Calculated properties

RPBE on rescaled r2SCAN geometries run on NbP in I4_1md, self-supporting film (orientation (100), thickness 0.67 nm), slab of 4 atomic layers, ordered Cl adlayer (2.6 atoms/nm²) on the top surface (remark: this method missed its lab check on elements' work functions) finished: work function (mean of the top and bottom faces) = 4.47 eV
r2SCAN meta-GGA run on amorphous InGaZnO_x (In/Ga/Zn molar ratio 1/2/1), Ga atom (bonded to 4 O; 3.21 Å from the defect) at an O vacancy holding two H (charge +2; as one H on metal and a hydroxyl; the missing O was bonded to 2 In, 1 Ga and 1 Zn; nearest metals Zn at 2.0 Å, In at 2.2 Å, In at 2.3 Å, Ga at 2.5 Å and In at 3.4 Å) (remark: not checked against measurements; a learned potential made the glass; without the cell's charged background, about 0.2 eV higher per unit of positive charge; with the core hole its sign may differ) finished: initial-state Ga 1s binding-energy shift (relative to its element's mean in the defect-free film) = -0.04 eV, initial-state Ga 1s binding-energy shift (relative to the same atom without the defect) = 0.09 eV
harmonic transition-state theory on optB88-vdW//rev-vdW-DF2 run on reaction NH* + O* → OH* + N* on Si/Ti-terminated C54-TiSi2(131) (axes a < b < c) (remark: the same calculation in rev-vdW-DF2 missed its lab check on barriers) finished: log10 of the forward rate constant in s⁻¹ (200 °C, per site at unit coverages) = -7.0, log10 of the forward rate constant in s⁻¹ (300 °C, per site at unit coverages) = -3.5, log10 of the forward rate constant in s⁻¹ (400 °C, per site at unit coverages) = -1.0, log10 of the backward rate constant in s⁻¹ (300 °C, per site at unit coverages) = 2.3
RPBE on r2SCAN+rVV10 geometries run on short-circuited CoSi2(001)/Hf0.5Zr0.5O2(001)/CoSi2(001) capacitor with a ferroelectric Pca2_1 film and Si-terminated electrodes, 8 cation planes thick, ordered alloy, fluorite-type CoSi2 strained to fit the film, abrupt single-domain model, polarization counted from cubic fluorite, with 1/2 O removed and 1/2 F added for each outermost cation at its top interface (remark: not checked against measurements; the electrode is strained by up to 5.1%; such voltages were far off in lab checks, mostly with the wrong sign) finished: built-in voltage (top electron barrier minus bottom, at zero displacement field) = -0.04 V
DD-RSH-CAM run on GaAl3P4 in P-43m, Nb on Ga's site, an ordered alloy finished: distance from the Nb atom to its nearest neighbour, P (charge +2) = 2.39 Å, displacement of the Nb atom from the lattice site (charge +2) = 0.02 Å, distance from the Nb atom to its nearest neighbour, P (charge +1) = 2.43 Å, displacement of the Nb atom from the lattice site (charge +1) = 0.02 Å, distance from the Nb atom to its nearest neighbour, P (charge 0) = 2.46 Å, displacement of the Nb atom from the lattice site (charge 0) = 0.01 Å
r2SCAN on r2SCAN+rVV10 geometries run on bare θ-TaN(0001), ending in Ta, surface Ta atom (bonded to 3 N, and to Cl of the adsorbate; level with the adsorbate-free surface's top heavy atom; one of 6 alike) beside reacted MoCl5 (split into Cl2Mo (on Ta) and 3 × Cl (on Ta)), adsorbed at a surface density of 1.12 × 10¹⁴ per cm² (remark: the surface is metastable, as it has a lower form; other products may be lower) finished: Bader charge of Ta (ground state) = 1.04 e, Bader charge of Ta (with the core hole, counting its charge) = 0.39 e, range of the initial-state Ta 4f7/2 shifts over the like atoms (highest less lowest) = 0.25 eV
LAK ΔSCF on r2SCAN geometries run on amorphous InGaZnO4 cooled from the melt at 3 K/ps, O atom (neighbours Ga at 1.78 Å (which has 4 O), Zn at 1.98 Å (4 O), In at 2.08 Å (6 O); 3.25 Å from the defect) at an O vacancy with one H 3.4 Å away (charge -1; as H on metal; the missing O was bonded to 2 Ga and 2 Zn; the metals nearest to the vacant site are Zn at 1.3 Å, Zn at 1.6 Å, Ga at 2.3 Å, In at 2.8 Å and Ga at 3.2 Å) (remark: not checked against measurements; a learned potential made the glass; it may ionize in a larger cell; metals trap two of the electrons, and in HSE06 such forms are almost never as stable as charge +1; without the cell's charged background, about 0.2 eV higher per unit of positive charge) finished: core-level O 1s binding-energy shift (relative to its element's mean in the defect-free film) = -0.53 eV
PBEsol + Landauer transport run on interstitial F at the (101) twin boundary in MnP-type NiSi, 0.99 solute atoms per nm² (remark: the same calculation in r2SCAN missed its lab check on pure metals' clean boundaries; a lower structure may exist; may not be converged) finished: specific resistance added to the clean boundary's = 0.27 fΩ m²
r2SCAN meta-GGA run on monoclinic ZrO2, pair made of N substituting for O and Nb substituting for Zr, lowest-energy structure taken separately for each charge (remark: not checked against measurements) finished: relaxation volume (charge -1, Fermi level at the valence band top) = 1.6 Å³, relaxation volume (charge -1, Fermi level at the conduction band bottom) = 1.4 Å³
HSE06 on r2SCAN geometries run on amorphous gallium-zinc oxide (1:1 Ga:Zn), Zn atom (with a share of the trapped electrons; neighbours O at 2.03, 2.08 and 2.09 Å; nearest metal Ga at 2.50 Å; 1.66 Å from the defect) at an O vacancy holding one H (charge -1; as H on metal; the missing O was bonded to 2 Ga and 1 Zn; nearest metals Zn at 1.7 Å, Ga at 1.7 Å, Ga at 2.1 Å, Zn at 3.4 Å and Ga at 3.5 Å) (remark: such values missed their lab check; a learned potential made the glass; metals trap two of the electrons) finished: quadrupole coupling C_Q of ⁶⁷Zn = -17.9 MHz, field-gradient asymmetry η = 0.39
HSE06 on r2SCAN geometries run on amorphous In-Zn oxide (In:Zn = 2:1), In atom (bonded to 5 O; 3.91 Å from the defect) at interstitial H (charge -1; as H on metal; nearest metals Zn at 1.7 Å, In at 2.1 Å, In at 3.0 Å, Zn at 3.3 Å and In at 3.9 Å) (remark: such values missed their lab check, which had only other elements; a learned potential made the glass; usually not the lowest form at this charge) finished: quadrupole coupling C_Q of ¹¹⁵In = -184 MHz
PBEsol on HSE06 geometries run on hafnon (HfSiO4), pair made of N substituting for O and N substituting for O, charge +1, spin 1/2, about C1 symmetry, nucleus: O with 1 Si at 1.61 Å and 2 Hf at 2.13 to 2.30 Å, 2.83 Å from the atom with the most spin (remark: a lower, rearranged state exists) finished: isotropic ¹⁷O hyperfine coupling a = -2.71 MHz, axial ¹⁷O hyperfine coupling b (A∥ = a + 2b) = -3.16 MHz, net spin on the atom (in its Voronoi cell) = 0.018 electrons
r2SCAN-D4//ωB97X-D3(BJ) run on gas-phase ion-pair formation e⁻ + Mg(EtCp)(NH2) → Mg(NH2)⁺ + EtCp⁻ + e⁻ (remark: not checked against measurements) finished: thermochemical threshold energy at 0 K = 8.91 eV
LC-ωPBE-D3(BJ)/SMD//B3LYP-D4 run on hydrolytic scission of the Si–N linkage of Si(OSiH3)(NH2)2-NHSiH3, a molecular model of silicon oxynitride, facilitated by NH3 in aqueous medium, with 3 extra explicit water molecules and 1 M etchant, via an associative route (remark: this method missed its lab check; probably overstates the barrier, as another protonated group would leave first; ωB97M-V's Si-N barriers are far below those from measured etch rates) finished: Gibbs energy barrier at 25 °C (largest rise from the reactants or any minimum reached first) = 49.6 kJ/mol, log10 of the Eyring rate per bond in s⁻¹ (25 °C, 1 mol/L of etchant) = 4.1
BEEF-vdW on rev-vdW-DF2 geometries run on bare Ag(111) surface, ordered monolayer of the alkyne C20H38 (R-C≡CH → RCC* + ½ H2, R = octadecyl), molecules packed at 3.97 per nm², 2 to a cell (remark: this kind of calculation missed its lab check; such changes were mostly too negative) finished: change in work function on coating = -1.19 eV
HSE06 hybrid DFT run on c-BN, pair made of C substituting for N and S substituting for N, charge +1, spin 1/2, about Cs symmetry, nucleus: B with 2 N at 1.52 Å, 1 C at 1.57 Å and 1 S at 1.81 Å, 1.57 Å from the atom with the most spin (remark: in a test radical the isotropic part was over 25% off the all-electron value) finished: isotropic ¹¹B hyperfine coupling a = 16.0 MHz, axial ¹¹B hyperfine coupling b (A∥ = a + 2b) = 5.74 MHz
rev-vdW-DF2 run on subsurface interstitial Cl under the Si-terminated hexagonal MoSi2(10-11) surface, 1.4 Cl atoms/nm², most stable site up to 2.15 Å deep (remark: metastable, as a structure with a displaced host atom lies over 1 eV lower) finished: vibrational frequency of Cl in the fixed host (lowest of three modes) = 250 cm⁻¹, vibrational frequency of Cl in the fixed host (middle of three modes) = 316 cm⁻¹, vibrational frequency of Cl in the fixed host (highest of three modes) = 396 cm⁻¹
HISS run on C on O's site with added H near the interface of amorphous Al2O3 on amorphous In3GaZn2O8, 5.3 Å into the amorphous In3GaZn2O8 from interface 1 (remark: one site in one model; one charge is only metastable; the passivant doesn't stay bonded at the defect; includes a wider rearrangement of the stack; an unsure charge correction; its depth differs with its charge; the same calculation in HSE06 missed its lab check) finished: transition level above valence band of amorphous In3GaZn2O8 (+5/+4) = 7.54 eV
PBEsol on HSE06 geometries run on hexagonal La2O3 in P-3m1, Ge on La's site next to Si on La's site, charge -1, spin 1/2, about C1 symmetry, nucleus: La with 7 O at 2.36 to 2.80 Å, 3.41 Å from the atom with the most spin (remark: this charge is never the stable one; the isotropic part lacks core polarization) finished: isotropic ¹³⁹La hyperfine coupling a = -5.21 MHz, axial ¹³⁹La hyperfine coupling b (A∥ = a + 2b) = 3.32 MHz
one-shot HSE06 on r2SCAN+rVV10 orbitals and geometries run on a free-standing (100) film of 3 cation layers cut from α-PbO2-type (Pbcn) SnO2, indexed on a 4.7 × 5.7 × 5.2 Å cell, bare (remark: not checked against measurements; the k-mesh can miss a band edge) finished: ionisation energy (mean of both faces) = 9.13 eV, electron affinity (mean of both faces) = 6.23 eV, computed band gap (counting any surface states) = 2.90 eV
r2SCAN molecular dynamics run on MoS2, molybdenum recoil atom, 2H, PKA with 6 S neighbours, 150 atoms, T = 0 K, r2SCAN+rVV10 lattice, direction [-1 0.5 0.5 0.29], 24° from the closest bond vector, passing 1.0 Å from the S atom 2.2 Å ahead, one run with E_PKA = 20.6 eV finished: potential energy over the perfect crystal's (at 67.62 fs) = 15.27 eV, potential energy over the perfect crystal's (at 102.42 fs) = 15.67 eV, potential energy over the perfect crystal's (at 152.73 fs) = 15.83 eV, potential energy over the perfect crystal's (at 228.21 fs) = 13.90 eV, potential energy over the perfect crystal's (at 339.54 fs) = 14.04 eV, potential energy over the perfect crystal's (at 509.41 fs) = 12.26 eV
PBE0-D3(BJ)//ωB97X-D3(BJ) run on the gas-phase ion-pair formation e⁻ + Hf(CF3)(NMe2)3 → Hf(CF3)(NMe2)2⁺ (rearranged) + NMe2⁻ + e⁻ (remark: not checked against measurements) finished: thermochemical threshold energy at 0 K = 7.95 eV
LAK on r2SCAN geometries run on amorphous indium-gallium oxide (2:1 In:Ga), O atom (bonded to 2 In and 1 Ga; 2.94 Å from the defect) at an O vacancy holding one H (charge -1; as H on metal; the missing O was bonded to 2 In and 2 Ga; nearest metals In at 1.9 Å, Ga at 2.1 Å, In at 2.2 Å, Ga at 2.3 Å and Ga at 3.4 Å) (remark: such values missed their lab check; a learned potential made the glass; it may ionize in a larger cell; metals trap two of the electrons, and in HSE06 such forms are almost never as stable as charge +1; includes a lasting rearrangement of the glass) finished: quadrupole coupling C_Q of ¹⁷O = 5.02 MHz
ωB97M-V/SMD//B3LYP-D4 with no outer waters run on [VO(NH2OH)(H2O)4]2+ in water, distorted octahedral, doublet, ligand bound by 1 O on N, protonated at amine N; ligand, in any protonation state: hydroxylamine finished: intrinsic atomic orbital charge on V = 1.43 e, intrinsic atomic orbital charge on the NH2OH ligand = 0.35 e, mean intrinsic atomic orbital charge per water ligand = 0.18 e, intrinsic atomic orbital charge on the oxo ligand = -0.49 e, intrinsic atomic orbital charge on the most positive H = 0.454 e, spin population on V = 1.14
r2SCAN meta-GGA run on ZnO, Cu substituting for Zn, charge state +1, 2 unpaired electrons finished: distance from Cu to O (the 3 nearest O) = 1.93 Å, distance from Cu to O (the 4th nearest O) = 1.94 Å
ωB97M-V/SMD//B3LYP-D4 run on HF2⁻-mediated In–O bond scission in the In2O3 model cluster In(OH)F(H2O)-OIn(OH)2(H2O) in water, 1 M etchant, 3 extra explicit solvent waters, competing path to the lowest found, bond from metal to incoming group forms first (remark: this method missed its lab check; the metal has fewer neighbors than in many solids, so may react far more easily than its film; the metal may hold too few waters; ωB97M-V's barriers on metals are below measured ones; forms with a further bridge, which can be much lower, were left out) finished: Gibbs energy barrier at 25 °C (largest rise from the reactants or any minimum reached first) = 46.5 kJ/mol
r2SCAN ΔSCF on r2SCAN+rVV10 geometries run on amorphous HfO2 with 6.7 OH groups/nm², C atom (bonded to 3 H and N; one of 8 alike) of intact adsorbed Mo(NMe2)4, adsorbed at a surface density of 0.84 × 10¹⁴ per cm² (remark: not checked against measurements; one small patch, and a learned potential made the glass; a lower magnetic state wasn't used; at best metastable, as a reacted form is lower) finished: core-level C 1s binding-energy shift (relative to C bonded to 3 H and N in gaseous Mo(NMe2)4) = -0.62 eV, initial-state part of the C 1s shift (relative to C bonded to 3 H and N in gaseous Mo(NMe2)4) = 0.19 eV, final-state (screening) part of the C 1s shift (relative to C bonded to 3 H and N in gaseous Mo(NMe2)4) = -0.81 eV
r2SCAN+rVV10 run on Ir(111)-(2×2)-O (fcc hollow, 1/4 ML), band of the C-C stretch of CH bonded to two C and Ru (the lower in wavenumber of 2 such; one mode per cell) at the reacting site after the step RuCp2 → Ru(C5H5)* + C5H5*, simulation cell of 1.0 nm² (remark: such values missed their lab check in r2SCAN+rVV10; the product may have lower forms) finished: harmonic wavenumber = 1126 cm-1, harmonic wavenumber with D in place of H = 1069 cm-1
HSE06 hybrid DFT run on GaAs, pair made of antisite Ga on the As sublattice and Si substituting for As, lowest-energy structure taken separately for each charge finished: relaxation volume (charge -1, Fermi level at the valence band top) = 6.9 Å³, relaxation volume (charge -1, Fermi level at the conduction band bottom) = -11.8 Å³, slope of the formation energy with tensile biaxial strain in the (001) plane (charge -1, Fermi level at the valence band top, minimum over orientations) = -52 meV/%, slope of the formation energy with tensile biaxial strain in the (001) plane (charge -1, Fermi level at the valence band top, maximum over orientations) = -4 meV/%, slope of the formation energy with tensile strain under uniaxial stress along [110] (charge -1, Fermi level at the valence band top, minimum over orientations) = -47 meV/%, slope of the formation energy with tensile strain under uniaxial stress along [110] (charge -1, Fermi level at the valence band top, maximum over orientations) = 40 meV/%
DD-r2SCAN run on rutile (TiO2), Tc substituting for Ti, total magnetic moment 3 μB for q = -2 and 4 μB for q = -3 (remark: depends on the cell's size; such barriers missed their lab check, and real ones can be far lower) finished: classical capture barrier from the configuration-coordinate curves (electron capture at charge -2) = 0.00 eV
HSE06 ΔSCF on r2SCAN+rVV10 geometries run on F-covered Si(100)-p(2×1) with all dimers doubly occupied (one F per dimer Si), F atom (bonded to Si of the surface; one of 3 alike) of reacted NF3 (split into N (on Si) and 3 × F (on Si)), adsorbed at a surface density of 0.85 × 10¹⁴ per cm² (remark: not checked against measurements; other products may be lower) finished: core-level F 1s binding-energy shift (relative to F bonded to N in gaseous NF3) = -1.79 eV
r2SCAN meta-GGA run on amorphous indium-zinc oxide (1:3 In:Zn), O atom (bonded to 2 In and 1 Zn; 2.97 Å from the defect) at an O vacancy (charge +2; the missing O was bonded to 1 In and 3 Zn; nearest metals Zn at 2.2 Å, Zn at 2.4 Å, Zn at 2.4 Å, In at 2.6 Å and Zn at 3.1 Å) (remark: not checked against measurements; a learned potential made the glass; without the cell's charged background, about 0.2 eV higher per unit of positive charge; with the core hole its sign may differ) finished: initial-state O 1s binding-energy shift (relative to its element's mean in the defect-free film) = -0.42 eV, initial-state O 1s binding-energy shift (relative to the same atom without the defect) = 0.30 eV